With PBEsol, we obtain for the (010) surface of SnGe5 [P21/m] (8.2 Å film, hydrogen-capped) an ionization potential of 4.41 eV.

With r²SCAN, we obtain for Sr5BaN3H3 [#157] an elastic Debye temperature of 280.1 K.

With PBEsol, we obtain for RhFrF6 [#148] a transverse speed of sound in a polycrystal of 0.965 km/s and an elastic Debye temperature of 121.1 K.

Calculations on Hf2CoN2 [I4/mmm] with PET-OMat-S (machine-learned potential) yield an elastic constant C44 of 108.5 GPa, a Poisson's ratio (Hill average) of 0.252, a longitudinal speed of sound in a polycrystal of 5.818 km/s, a transverse speed of sound in a polycrystal of 3.352 km/s and an elastic Debye temperature of 488.0 K.

Calculations on AlCu2BS4 [#82] with PET-MAD-S 1.6 (machine-learned potential) yield a formation energy of -0.72 eV per atom.

With HSE12s, we obtain for a film, in (0001) orientation, of Sn2V (about 7 Å thick, with Pb for the outermost Sn) a work function of 3.89 eV.

With PBEsol+DMFT, we obtain for Ni_C in CuBC4N4 (copper(I) tetracyanoborate) [#215] (1 in 16) a largest lasting moment of a d shell in the paramagnet of 0.020 μB and a largest instantaneous moment of a d shell of 0.949 μB.

With vdW-DF3-opt2, we obtain for the (001) surface of Mg3WN3 [Cmcm] (6.6 Å film) a work function of 3.60 eV.

Calculations on Pb4O2SBr2 [#12] with r²SCAN+rVV10 yield a lattice constant a of 15.74 Å, a lattice constant b of 4.000 Å, a lattice constant c of 7.592 Å, a density of 7.702 g/cm³, a mean distance to the nearest neighbour of 2.541 Å and a β of the conventional cell of 108.3 °.

Calculations on Mg2AlIn3Te8 [C2] with PET-OMAD-S (machine-learned potential) yield a bulk modulus of 24 GPa.

Calculations on PtGa2In6O8 [#225] with HSE06 yield a calculated widest gap near the Fermi level of 1.600 eV and a calculated gap between filled and empty levels of 1.600 eV.

Calculations on MnGaSi [I4/mmm] with r²SCAN+rVV10 yield a formation energy of -0.15 eV per atom.